Relaxed structures from a DFT study of Al(C2H5)3 adsorbed on Al/Sc-terminated Al3Sc(111) precovered with 2.5 acac per nm²

They can include metastable forms and reference structures, such as a clean host or a free molecule. Learned potentials proposed many of the starting structures, and made any amorphous part.

A slab (Al85C31H50O10Sc28), relaxed in rev-vdW-DF2 with the first 56 atoms held:
204
Lattice="15.3199 0 0 -7.66 13.2674 0 0 0 27.5" pbc="T T F"
Sc 0 0 6
Al 7.66 0 6
Al 2.736 0.948 6
Al 10.396 0.948 6
Sc 5.471 1.895 6
Al 13.131 1.895 6
Al 0.547 2.843 6
Al 8.207 2.843 6
Al 3.283 3.791 6
Sc 10.943 3.791 6
Al -1.641 4.738 6
Al 6.019 4.738 6
Sc 1.094 5.686 6
Al 8.754 5.686 6
Al -3.83 6.634 6
Al 3.83 6.634 6
Al -1.094 7.581 6
Sc 6.566 7.581 6
Al 1.641 8.529 6
Al 9.301 8.529 6
Sc -3.283 9.477 6
Al 4.377 9.477 6
Al -0.547 10.424 6
Al 7.113 10.424 6
Al -5.471 11.372 6
Sc 2.189 11.372 6
Al -2.736 12.32 6
Al 4.924 12.32 6
Al 6.019 0.316 8.364
Al 13.678 0.316 8.364
Al 1.094 1.264 8.364
Sc 8.754 1.264 8.364
Al 3.83 2.211 8.364
Al 11.49 2.211 8.364
Sc -1.094 3.159 8.364
Al 6.566 3.159 8.364
Al 1.641 4.107 8.364
Al 9.301 4.107 8.364
Sc 4.377 5.054 8.364
Al 12.037 5.054 8.364
Al -0.547 6.002 8.364
Al 7.113 6.002 8.364
Al 2.189 6.95 8.364
Sc 9.848 6.95 8.364
Al -2.736 7.897 8.364
Al 4.924 7.897 8.364
Sc 0 8.845 8.364
Al 7.66 8.845 8.364
Al -4.924 9.793 8.364
Al 2.736 9.793 8.364
Al -2.189 10.74 8.364
Sc 5.471 10.74 8.364
Al 0.547 11.688 8.364
Al 8.207 11.688 8.364
Sc -4.377 12.636 8.364
Al 3.283 12.636 8.364
Sc 2.198 2.503 10.64
Sc 12.073 0.64 10.734
Al -0.554 1.571 10.747
Al 12.554 3.507 10.734
Al 0.006 4.478 10.708
Al 2.739 5.385 10.738
Al 5.483 6.34 10.725
Al -4.35 8.223 10.704
Sc 3.294 8.211 10.671
Al -1.617 9.173 10.706
Al 1.097 10.12 10.734
Al -3.852 11.052 10.72
Al 6.587 12.024 10.747
Al 4.392 0.663 10.762
Al 7.102 1.551 10.766
Al 9.851 2.491 10.811
Al 4.91 3.508 10.832
Sc 7.662 4.377 10.774
Al 10.396 5.399 10.837
Sc -2.156 6.34 10.799
Al 8.223 7.242 10.779
Al 0.545 7.329 10.783
Al 5.998 9.204 10.78
Sc 8.74 10.047 10.79
Al 3.841 11.056 10.761
Sc -1.162 11.999 10.829
Al -6.048 12.928 10.817
Al 1.645 12.954 10.775
Al 0.533 2.951 12.809
Al 3.16 3.857 13.012
Al -5.461 11.385 13.016
Al 7.74 0.003 13.069
Al 2.766 0.93 13.073
Al 10.446 0.911 13.13
Al 5.97 4.83 13.114
Al 8.724 5.683 13.13
Al 3.855 6.595 13.13
Al -3.796 6.773 13.119
Al 1.668 8.548 13.073
Sc -3.238 9.539 13.058
Al 4.24 9.453 13.096
Al -0.458 10.313 13.051
Al 4.881 12.203 13.081
Al 13.103 1.984 13.173
Al 8.255 2.64 13.223
Sc 10.939 3.82 13.21
Al -1.66 4.64 13.204
Sc 1.019 5.738 13.164
Sc 6.586 7.655 13.151
Al 7.065 10.556 13.175
Sc 2.19 11.35 13.215
Sc -0.05 0.137 13.286
Sc 5.468 1.934 13.285
Al 9.392 8.382 13.316
Al -1.049 7.708 13.362
Al -2.857 12.384 13.386
O 12.144 5.407 14.408
O 8.394 11.505 14.385
O 9.457 4.668 14.504
O -0.447 5.038 14.537
O 6.786 9.302 14.478
O 1.513 1.009 14.56
O 5.719 3.632 14.607
O 14.002 1.136 14.735
O -2.854 10.936 14.688
O 5.395 0.33 14.834
C 8.012 8.695 15.022
C 8.655 3.529 15.069
C -0.548 6.388 15.099
H 1.245 11.707 15.14
H 6.968 6.764 15.324
H 10.536 2.457 15.45
H 1.651 6.51 15.359
H 3.434 2.544 15.573
C 8.804 11.001 15.632
C 1.447 1.754 15.671
C 6.285 4.166 15.743
C -2.95 5.938 15.688
Al 3.79 10.434 15.703
H 6.093 11.632 15.816
C 14.261 1.796 15.868
C 7.61 4.124 15.946
C 0.705 6.632 15.928
C 7.564 7.522 15.878
H 3.312 7.878 15.869
C 8.719 9.68 15.867
C 1.894 11.203 15.904
C 9.584 2.702 15.954
H 12.613 3.138 16.038
C -1.742 6.46 15.967
C -2.667 10.937 16
C 5.593 0.076 16.126
H 4.77 5.638 16.116
H 9.12 1.733 16.193
H 10.355 6.467 16.158
H -2.062 8.927 16.241
H 1.291 10.314 16.173
H -5.099 12.514 16.171
C 0.237 2.077 16.286
C 2.743 2.102 16.312
H 8.43 6.975 16.276
H 0.722 7.663 16.314
H -3.803 9.17 16.381
H 4.84 12.695 16.421
H 7.076 1.555 16.492
C 3.799 8.601 16.547
C 5.2 11.653 16.465
C 13.083 2.319 16.615
C 11.214 5.962 16.625
H 4.85 8.271 16.617
C -2.826 9.614 16.647
C -5.971 11.992 16.595
H 3.236 1.192 16.701
H 12.32 1.535 16.748
C 5.309 4.84 16.657
H 6.937 7.875 16.717
C -2.277 12.084 16.681
H 0.75 5.923 16.777
H 9.114 9.317 16.821
C 6.135 1.196 16.939
H 5.455 2.06 16.949
H 9.815 3.211 16.909
H 7.978 4.6 16.867
H 10.877 4.95 16.888
H -6.729 12.749 16.852
H 2.525 13.076 16.855
H 4.546 4.133 17.017
H -1.611 6.909 16.955
H 2.6 2.809 17.14
C 1.924 12.184 17.09
H 0.322 2.648 17.211
H 0.91 12.526 17.37
H 5.82 5.281 17.523
H 11.495 6.492 17.546
H -5.659 11.483 17.517
H 13.373 2.718 17.596
H -2.725 9.666 17.739
H -2.104 11.985 17.753
C 3.144 8.534 17.936
H 2.096 8.88 17.917
C 5.634 11.31 17.9
H 6.328 0.885 17.974
H 6.026 10.281 17.965
H 2.371 11.725 17.987
H 6.429 11.981 18.274
H 3.131 7.508 18.351
H 4.796 11.38 18.614
H 3.672 9.167 18.667

A slab (Al85C31H50O10Sc28), relaxed in rev-vdW-DF2 with the first 56 atoms held:
204
Lattice="15.3199 0 0 -7.66 13.2674 0 0 0 27.5" pbc="T T F"
Sc 0 0 6
Al 7.66 0 6
Al 2.736 0.948 6
Al 10.396 0.948 6
Sc 5.471 1.895 6
Al 13.131 1.895 6
Al 0.547 2.843 6
Al 8.207 2.843 6
Al 3.283 3.791 6
Sc 10.943 3.791 6
Al -1.641 4.738 6
Al 6.019 4.738 6
Sc 1.094 5.686 6
Al 8.754 5.686 6
Al -3.83 6.634 6
Al 3.83 6.634 6
Al -1.094 7.581 6
Sc 6.566 7.581 6
Al 1.641 8.529 6
Al 9.301 8.529 6
Sc -3.283 9.477 6
Al 4.377 9.477 6
Al -0.547 10.424 6
Al 7.113 10.424 6
Al -5.471 11.372 6
Sc 2.189 11.372 6
Al -2.736 12.32 6
Al 4.924 12.32 6
Al 6.019 0.316 8.364
Al 13.678 0.316 8.364
Al 1.094 1.264 8.364
Sc 8.754 1.264 8.364
Al 3.83 2.211 8.364
Al 11.49 2.211 8.364
Sc -1.094 3.159 8.364
Al 6.566 3.159 8.364
Al 1.641 4.107 8.364
Al 9.301 4.107 8.364
Sc 4.377 5.054 8.364
Al 12.037 5.054 8.364
Al -0.547 6.002 8.364
Al 7.113 6.002 8.364
Al 2.189 6.95 8.364
Sc 9.848 6.95 8.364
Al -2.736 7.897 8.364
Al 4.924 7.897 8.364
Sc 0 8.845 8.364
Al 7.66 8.845 8.364
Al -4.924 9.793 8.364
Al 2.736 9.793 8.364
Al -2.189 10.74 8.364
Sc 5.471 10.74 8.364
Al 0.547 11.688 8.364
Al 8.207 11.688 8.364
Sc -4.377 12.636 8.364
Al 3.283 12.636 8.364
Sc 12.049 0.632 10.658
Al 7.104 1.571 10.7
Al 4.933 3.47 10.726
Sc -2.14 6.35 10.722
Al 0.566 7.237 10.692
Sc 3.274 8.257 10.693
Al 6.08 9.17 10.736
Sc 8.778 10.111 10.72
Al 4.341 0.596 10.784
Al -0.55 1.575 10.797
Al 9.855 2.502 10.767
Al 12.624 3.482 10.759
Al -0.01 4.396 10.752
Sc 7.698 4.405 10.799
Al 10.391 5.332 10.752
Al 2.796 5.391 10.795
Al 5.516 6.374 10.759
Al 8.243 7.27 10.772
Al -4.395 8.183 10.753
Al -1.619 9.161 10.772
Al 1.056 10.096 10.85
Al -3.846 11.025 10.815
Al 3.859 11.069 10.763
Sc -1.099 12.007 10.753
Al 6.565 12.036 10.763
Al 1.636 12.948 10.799
Al -6.036 12.963 10.789
Sc 2.219 2.539 10.877
Al 11.582 6.434 12.948
Al 10.456 0.959 13.003
Al 6.011 4.876 12.98
Al 4.564 9.522 13.024
Al 7.071 10.56 12.973
Sc 5.456 1.918 13.075
Al 0.412 2.818 13.084
Sc 1.122 5.659 13.112
Al 3.975 6.817 13.057
Al 1.625 8.444 13.09
Al -2.788 12.308 13.058
Al 7.693 0.032 13.202
Al 13.093 1.885 13.235
Sc 10.922 3.747 13.154
Al -1.615 4.678 13.173
Al -1.016 7.638 13.193
Sc -3.308 9.338 13.167
Al -5.52 11.345 13.157
Sc 2.223 11.354 13.205
Al 4.923 12.334 13.17
Al 8.193 2.632 13.288
Al 3.473 4.061 13.315
Al 8.863 5.742 13.316
Sc 6.77 7.734 13.27
Al -0.703 10.384 13.286
Sc 15.272 0.006 13.388
Al 2.753 0.754 13.539
O 7.031 5.758 14.356
O -3.959 7.503 14.433
O 4.166 2.807 14.472
O 2.229 9.598 14.467
O 0.815 12.204 14.526
O 9.566 4.569 14.589
O 2.31 4.766 14.639
O -5.136 9.754 14.573
Al 9.505 7.944 14.772
C 8.693 3.499 15.145
C -2.744 8.008 15.063
O 7.67 8.485 15.192
C -0.075 11.204 15.179
C 3.265 1.939 15.256
H 0.813 0.673 15.449
H 7.908 12.245 15.358
H -1.93 12.351 15.419
C -4.135 10.085 15.513
H 10.42 2.216 15.579
C 6.826 5.15 15.609
H -1.908 6.058 15.558
C 1.888 4.045 15.736
C -3.032 9.293 15.675
C 1.697 9.493 15.735
Al 13.487 0.837 15.789
H -0.808 3.205 15.848
H 6.162 10.709 15.75
H -4.836 12.09 15.828
H 4.95 0.712 15.881
C 7.566 4.072 15.92
H 4.803 5.825 15.856
H 5.24 9.22 15.853
C -7.609 13.231 15.856
C 2.24 2.759 15.953
C -2.128 7.024 16.035
H 3.76 11.415 15.965
C -1.069 12.001 16.008
C 9.514 2.611 16.069
H 2.564 7.572 16.093
C 0.637 10.253 16.06
H 2.642 12.774 16.069
H 12.136 3.932 16.215
H 0.226 5.344 16.151
C 4.145 1.306 16.328
H 8.914 1.739 16.377
C 5.74 5.75 16.436
H -1.184 7.436 16.426
C 7.295 9.004 16.36
H -2.286 9.648 16.385
C 6.042 9.791 16.36
C -4.507 11.21 16.405
H -0.56 12.892 16.422
O 9.809 7.577 16.532
C -1.439 2.656 16.567
C 2.391 8.522 16.628
C 3.42 12.232 16.627
C 1.073 4.87 16.678
H 1.812 2.301 16.849
H 6.003 6.767 16.771
H 4.604 2.103 16.943
H 7.322 3.572 16.863
H -2.822 6.84 16.874
H 3.377 8.905 16.936
H -1.458 11.419 16.854
H 3.558 0.656 16.993
H 9.824 3.164 16.973
H -5.362 10.89 17.027
C 4.564 13.154 17.034
C 12.748 3.557 17.054
H 1.698 5.681 17.089
H 0.24 10.121 17.072
H -3.68 11.497 17.065
H 5.557 5.13 17.325
C -7.301 13.028 17.35
H -0.775 2.433 17.427
H 5.728 10.073 17.373
H 0.678 4.27 17.506
H 1.798 8.329 17.532
C 8.026 8.783 17.527
H 2.919 11.758 17.491
H 11.811 0.714 17.642
H -2.201 4.447 17.596
C 9.192 8.011 17.591
H -6.223 12.926 17.555
H 12.065 3.029 17.738
H 7.526 12.12 17.729
H 5.244 12.616 17.725
H -0.003 0.599 17.965
H 7.617 9.18 18.455
C 9.819 7.628 18.894
H -4.467 8.007 18.937
H 9.883 6.53 18.956
H 9.256 8.009 19.755

A slab (Al85C31H50O10Sc28), relaxed in rev-vdW-DF2 with the first 56 atoms held:
204
Lattice="15.3199 0 0 -7.66 13.2674 0 0 0 27.5" pbc="T T F"
Sc 0 0 6
Al 7.66 0 6
Al 2.736 0.948 6
Al 10.396 0.948 6
Sc 5.471 1.895 6
Al 13.131 1.895 6
Al 0.547 2.843 6
Al 8.207 2.843 6
Al 3.283 3.791 6
Sc 10.943 3.791 6
Al -1.641 4.738 6
Al 6.019 4.738 6
Sc 1.094 5.686 6
Al 8.754 5.686 6
Al -3.83 6.634 6
Al 3.83 6.634 6
Al -1.094 7.581 6
Sc 6.566 7.581 6
Al 1.641 8.529 6
Al 9.301 8.529 6
Sc -3.283 9.477 6
Al 4.377 9.477 6
Al -0.547 10.424 6
Al 7.113 10.424 6
Al -5.471 11.372 6
Sc 2.189 11.372 6
Al -2.736 12.32 6
Al 4.924 12.32 6
Al 6.019 0.316 8.364
Al 13.678 0.316 8.364
Al 1.094 1.264 8.364
Sc 8.754 1.264 8.364
Al 3.83 2.211 8.364
Al 11.49 2.211 8.364
Sc -1.094 3.159 8.364
Al 6.566 3.159 8.364
Al 1.641 4.107 8.364
Al 9.301 4.107 8.364
Sc 4.377 5.054 8.364
Al 12.037 5.054 8.364
Al -0.547 6.002 8.364
Al 7.113 6.002 8.364
Al 2.189 6.95 8.364
Sc 9.848 6.95 8.364
Al -2.736 7.897 8.364
Al 4.924 7.897 8.364
Sc 0 8.845 8.364
Al 7.66 8.845 8.364
Al -4.924 9.793 8.364
Al 2.736 9.793 8.364
Al -2.189 10.74 8.364
Sc 5.471 10.74 8.364
Al 0.547 11.688 8.364
Al 8.207 11.688 8.364
Sc -4.377 12.636 8.364
Al 3.283 12.636 8.364
Sc 8.765 10.085 10.63
Al 4.393 0.653 10.713
Al 7.103 1.599 10.715
Al 12.584 3.483 10.746
Al -0.014 4.425 10.729
Sc 7.663 4.421 10.657
Al 2.718 5.356 10.705
Sc 3.323 8.194 10.733
Al -3.808 11.037 10.73
Al 3.831 11.064 10.701
Sc -1.03 12.025 10.75
Al 1.663 12.959 10.737
Sc 12.072 0.662 10.766
Al -0.511 1.577 10.791
Al 9.828 2.496 10.778
Al 4.902 3.528 10.765
Al 10.376 5.363 10.779
Al 5.484 6.319 10.837
Sc -2.185 6.37 10.809
Al 8.2 7.246 10.814
Al 0.558 7.284 10.756
Al -4.385 8.193 10.779
Al 6.04 9.137 10.761
Al -1.623 9.169 10.812
Al 1.117 10.1 10.758
Al 6.554 11.975 10.834
Al -6.015 12.939 10.819
Sc 2.223 2.517 10.865
Al -2.774 12.283 12.91
Al -1.727 4.675 12.951
Al 1.713 8.535 13.039
Al 7.148 10.338 13.029
Al -5.486 11.294 13.038
Al 10.342 0.901 13.075
Sc 5.381 1.899 13.089
Al 8.076 2.87 13.078
Al 0.464 2.95 13.066
Al 6.029 4.711 13.058
Sc 1.051 5.728 13.117
Al 9.332 8.509 13.056
Al 4.406 9.658 13.055
Sc 2.163 11.38 13.135
Al 4.876 12.297 13.111
Sc 10.863 3.693 13.163
Al 8.74 5.646 13.188
Al 3.754 6.555 13.188
Sc -3.3 9.441 13.158
Al -0.509 10.422 13.192
Al 7.714 0.208 13.262
Al 13.248 2.012 13.262
Al -0.958 7.715 13.346
Sc 7.66 13.233 13.316
Al 2.787 0.693 13.4
Al 11.336 6.523 13.423
Al 3.266 3.93 13.452
Sc 6.532 7.571 13.461
O -2.15 11.024 14.257
O 10.721 2.028 14.484
O 0.58 11.035 14.537
O 4.019 1.422 14.589
O -0.197 6.495 14.637
O -2.227 8.282 14.576
O 6.014 12.777 14.587
O 1.425 0.727 14.744
O 4.72 7.274 14.692
C 12.107 1.982 15.052
C 0.266 12.372 15.085
C 3.641 2.722 15.182
C -3.061 7.246 15.204
H 11.986 4.156 15.36
O 7.275 7.876 15.377
C -2.12 11.683 15.508
H 2.39 12.7 15.488
H 5.732 3.261 15.564
C -0.898 6.001 15.716
H -4.691 8.634 15.678
H -4.249 11.909 15.694
C 1.448 1.595 15.815
C -1.005 12.357 15.84
C 5.313 12.96 15.756
C 12.182 3.224 15.925
C 12.231 0.795 15.951
C 2.406 2.536 15.976
H 0.304 4.253 15.976
C -2.192 6.311 15.951
C 4.477 7.353 15.995
H 2.36 7.702 15.971
C 1.414 12.763 16
C 4.774 3.16 16.104
H 2.832 6.004 16.091
C -4.03 7.901 16.172
H 5.065 10.889 16.24
H 8.97 0.538 16.337
H -0.646 1.52 16.3
C -3.376 11.605 16.299
H 13.185 3.341 16.358
C 3.093 7.02 16.437
H 4.555 4.144 16.55
C -0.079 5.099 16.575
H 10.647 7.137 16.636
C 6.807 8.005 16.561
H -3.563 10.578 16.648
H 11.438 3.168 16.742
H -0.385 8.811 16.672
C 5.439 11.816 16.709
C 0.335 1.382 16.783
H 2.298 3.189 16.847
H -2.65 5.827 16.817
H -1.037 12.941 16.765
H 11.677 0.852 16.898
H 4.911 2.426 16.92
C 5.458 7.742 16.892
H 1.453 12.095 16.882
H 0.796 5.637 16.974
H -3.478 8.433 16.981
H 6.5 11.642 16.957
H 0.359 0.348 17.167
H -3.313 12.265 17.175
H 8.273 9.378 17.277
H -0.657 4.711 17.423
H 2.993 7.074 17.528
H 1.138 9.196 17.496
H 0.41 2.071 17.634
C 7.774 8.456 17.617
C 0.047 9.116 17.639
H 4.877 12.003 17.634
H 8.564 7.699 17.747
H -0.321 10.136 17.834
H 5.164 7.83 17.938
H 0.013 7.122 18.539
H -4.978 9.875 18.463
H 7.292 8.638 18.585
H -2.479 4.837 18.762
C -0.338 8.142 18.769
H -2.607 10.687 18.949
Al -2.261 8.147 19.232
H 11.058 6.547 19.311
C -4.617 10.035 19.491
C -3.088 9.915 19.573
H 0.194 8.43 19.698
C -2.642 5.175 19.797
C -3.292 6.566 19.842
H -4.985 11.026 19.809
H -5.12 9.285 20.123
H 12.062 4.404 20.288
H -1.657 5.166 20.291
H -2.76 10.156 20.607
H -3.567 6.808 20.888

A slab (Al85C31H50O10Sc28), relaxed in rev-vdW-DF2 with the first 56 atoms held:
204
Lattice="15.3199 0 0 -7.66 13.2674 0 0 0 27.5" pbc="T T F"
Sc 0 0 6
Al 7.66 0 6
Al 2.736 0.948 6
Al 10.396 0.948 6
Sc 5.471 1.895 6
Al 13.131 1.895 6
Al 0.547 2.843 6
Al 8.207 2.843 6
Al 3.283 3.791 6
Sc 10.943 3.791 6
Al -1.641 4.738 6
Al 6.019 4.738 6
Sc 1.094 5.686 6
Al 8.754 5.686 6
Al -3.83 6.634 6
Al 3.83 6.634 6
Al -1.094 7.581 6
Sc 6.566 7.581 6
Al 1.641 8.529 6
Al 9.301 8.529 6
Sc -3.283 9.477 6
Al 4.377 9.477 6
Al -0.547 10.424 6
Al 7.113 10.424 6
Al -5.471 11.372 6
Sc 2.189 11.372 6
Al -2.736 12.32 6
Al 4.924 12.32 6
Al 6.019 0.316 8.364
Al 13.678 0.316 8.364
Al 1.094 1.264 8.364
Sc 8.754 1.264 8.364
Al 3.83 2.211 8.364
Al 11.49 2.211 8.364
Sc -1.094 3.159 8.364
Al 6.566 3.159 8.364
Al 1.641 4.107 8.364
Al 9.301 4.107 8.364
Sc 4.377 5.054 8.364
Al 12.037 5.054 8.364
Al -0.547 6.002 8.364
Al 7.113 6.002 8.364
Al 2.189 6.95 8.364
Sc 9.848 6.95 8.364
Al -2.736 7.897 8.364
Al 4.924 7.897 8.364
Sc 0 8.845 8.364
Al 7.66 8.845 8.364
Al -4.924 9.793 8.364
Al 2.736 9.793 8.364
Al -2.189 10.74 8.364
Sc 5.471 10.74 8.364
Al 0.547 11.688 8.364
Al 8.207 11.688 8.364
Sc -4.377 12.636 8.364
Al 3.283 12.636 8.364
Sc 7.663 4.423 10.647
Sc 8.768 10.087 10.63
Al 4.392 0.65 10.72
Al 7.095 1.598 10.722
Al 12.586 3.478 10.742
Al -0.008 4.432 10.735
Al 2.713 5.36 10.714
Sc 3.322 8.197 10.743
Al -3.807 11.041 10.731
Al 3.837 11.059 10.699
Al 1.66 12.954 10.729
Sc 12.065 0.66 10.768
Al -0.512 1.58 10.792
Al 9.822 2.495 10.776
Al 4.902 3.532 10.762
Al 10.379 5.36 10.774
Al 5.482 6.322 10.832
Sc -2.179 6.368 10.802
Al 8.199 7.246 10.8
Al 0.558 7.289 10.775
Al -4.375 8.196 10.77
Al 6.04 9.14 10.758
Al -1.623 9.167 10.809
Al 1.115 10.095 10.762
Sc -1.032 12.017 10.754
Al 6.555 11.98 10.828
Al -6.015 12.94 10.817
Sc 2.226 2.517 10.867
Al -1.719 4.671 12.943
Al -2.753 12.281 12.921
Al 6.037 4.723 13.045
Al 9.339 8.504 13.022
Al 7.148 10.352 13.019
Al -5.483 11.298 13.048
Al 10.319 0.905 13.073
Sc 5.357 1.922 13.1
Al 8.068 2.876 13.071
Al 0.465 2.958 13.07
Al 1.717 8.537 13.073
Al 4.413 9.659 13.065
Sc 2.181 11.382 13.111
Al 4.882 12.299 13.112
Sc 10.863 3.688 13.155
Al 8.744 5.65 13.173
Sc 1.039 5.737 13.152
Al 3.757 6.551 13.205
Sc -3.298 9.451 13.159
Al -0.49 10.431 13.207
Al 7.677 0.214 13.282
Al 13.246 2.011 13.253
Al 11.361 6.513 13.347
Sc 7.662 13.238 13.308
Al 2.781 0.688 13.386
Al 3.265 3.918 13.438
Sc 6.539 7.582 13.442
Al -0.986 7.741 13.395
O -2.143 11.024 14.314
O 10.718 2.032 14.478
O 0.6 11.121 14.528
O 4.028 1.355 14.599
O -2.307 8.28 14.604
O 6.019 12.798 14.58
O 1.415 0.763 14.731
O -0.247 6.5 14.655
O 4.765 7.224 14.704
C 12.105 1.991 15.041
C 0.227 12.423 15.123
C 3.69 2.677 15.164
C -3.135 7.193 15.173
H 11.974 4.17 15.332
O 7.309 7.945 15.34
H 2.342 12.866 15.422
H 5.8 3.147 15.542
H -4.845 8.508 15.553
C -2.117 11.607 15.584
C 1.456 1.638 15.794
C -0.943 6.043 15.76
H -4.207 12.003 15.762
C 5.332 12.983 15.758
C 12.24 0.812 15.95
C 12.181 3.242 15.902
C -1 12.287 15.947
C 2.442 2.551 15.952
C -2.25 6.311 15.965
C 4.562 7.247 16.015
C 1.387 12.921 15.972
C 4.837 3.091 16.08
H 2.987 5.809 16.111
H 2.438 7.491 16.073
C -4.239 7.745 16.071
H 8.906 0.712 16.24
H 0.404 4.425 16.16
H -0.641 1.617 16.261
H 13.187 3.375 16.324
H 10.393 6.923 16.328
H 5.101 10.917 16.274
C -3.395 11.525 16.341
H 4.657 4.09 16.509
C 3.214 6.823 16.486
C 6.862 8.035 16.536
H 1.575 9.971 16.481
H -3.687 10.479 16.514
H 11.444 3.19 16.726
C -0.092 5.254 16.698
C 5.491 11.851 16.718
C 0.331 1.467 16.756
H 2.354 3.217 16.814
H -1.074 12.917 16.839
H 11.697 0.873 16.903
H 4.945 2.366 16.909
H -2.688 5.871 16.865
C 5.545 7.668 16.896
H 6.56 11.681 16.928
H 1.508 12.331 16.896
H -3.845 8.175 17.008
H 0.699 5.89 17.128
H 0.329 0.44 17.159
H 8.302 9.463 17.205
H -1.935 8.794 17.335
H -3.307 12.034 17.309
H -0.687 4.845 17.526
C 1.346 9.745 17.537
H 0.415 2.169 17.596
H 3.148 6.836 17.581
C 7.817 8.546 17.578
H 1.135 8.659 17.56
H 8.618 7.809 17.743
H 4.962 12.045 17.66
H 5.275 7.715 17.95
H 3.482 9.553 18.085
Al -0.355 10.602 18.113
C -1.816 9.285 18.316
C 2.56 10.055 18.427
H 7.321 8.752 18.534
H 2.78 11.136 18.452
H -2.792 9.731 18.57
H 5.664 0.159 18.788
H 0.48 12.895 19.038
H -0.482 7.737 19.137
C -0.285 12.162 19.35
H -2.198 7.409 19.424
C -1.448 8.218 19.365
H 2.392 9.748 19.473
C -1.606 12.881 19.665
H -2.392 12.173 19.974
H 0.115 11.725 20.288
H -1.363 8.647 20.377
H 6.155 0.358 20.472
